When In on Ga's site next to N on O's site in β-Ga2O3 (C2/m) is calculated with HSE (remark: In_Ga–N_O(+4) can rearrange into a lower defect; In_Ga–N_O(+4) has rearranged away from the named sites; In_Ga–N_O(+4) may not be converged; the host may rearrange around In_Ga–N_O(+4)), the net spin moment (charge +4) is 1 μB.
We ran HSE on a substitutional Zn impurity at the Ga site paired with a substitutional S impurity at the N site (Zn_{Ga}–S_{N}) in wurtzite gallium nitride and found that its net spin moment (charge 0) is 0 μB.
When a substitutional Mg impurity at the Hf site paired with a substitutional Mg impurity at the Hf site (Mg_{Hf}–Mg_{Hf}) in monoclinic hafnium oxide is calculated with HSE (remark: the host may rearrange around Mg_Hf–Mg_Hf(+1); a lower state of Mg_Hf–Mg_Hf(+1) may be missing), the net spin moment (charge +1) is 1 μB.
We ran HSE on Hf on Si's site next to a vacancy of Si in α-quartz SiO2 (P3221) (remark: a lower state of Hf_Si–v_Si(+1) may be missing; Hf_Si–v_Si can rearrange into a lower defect) and found that its net spin moment (charge +1) is 1 μB.
We ran HSE on a substitutional Sn impurity at the In site paired with a substitutional Si impurity at the Ga site (Sn_{In}–Si_{Ga}) in IGZO (#10) (ordered mixed crystal) and found that its net spin moment (charge +2) is 0 μB.
We ran HSE on a substitutional Li impurity at the Al site paired with a substitutional B impurity at the Al site (Li_{Al}–B_{Al}) in wurtzite aluminum nitride (remark: the host may rearrange around B_Al–Li_Al(+1); another spin is within 0.1 eV) and found that its net spin moment (charge +1) is 1 μB.
We ran HSE on a Si vacancy (V_{Si}) in β-silicon nitride (remark: v_Si can rearrange into a lower defect) and found that its net spin moment (charge 0) is 2 μB, its net spin moment (charge -1) is 1 μB, its net spin moment (charge -2) is 0 μB and its net spin moment (charge -3) is 1 μB.
When the F interstitial paired with a substitutional Mo impurity at the In site (Fᵢ–Mo_{In}) in bixbyite indium oxide is calculated with HSE (remark: Mo_In–F_i(+2) is lower with its parts further apart), the net spin moment (charge +2) is 0 μB.
We ran HSE on a substitutional Mg impurity at the Zr site paired with a substitutional Al impurity at the Zr site (Mg_{Zr}–Al_{Zr}) in m-zirconia (remark: the host may rearrange around Al_Zr–Mg_Zr(+1)) and found that its net spin moment (charge +1) is 2 μB.
When a substitutional Zn dopant paired with a substitutional Ga dopant (Zn_{Si}–Ga_{Si}) in diamond cubic silicon (#227) is calculated with HSE, the net spin moment (charge 0) is 1 μB and the net spin moment (charge -1) is 0 μB.
We ran HSE on a substitutional Zr impurity at the Al site paired with a substitutional C impurity at the O site (Zr_{Al}–C_{O}) in alpha-alumina (#167) (remark: C_O–Zr_Al(+4) may not be converged; the host may rearrange around C_O–Zr_Al(+4)) and found that its net spin moment (charge +4) is 1 μB.
We ran HSE on a substitutional O impurity at the C site paired with a C antisite on the Si site (O_{C}–C_{Si}) in 3C-silicon carbide and found that its net spin moment (charge +2) is 0 μB and its net spin moment (charge +1) is 1 μB.